First-principles data

CoNi2Sn4 (R-3m) | MACE-MPA-0 (machine-learned potential) | bulk modulus: 99 GPa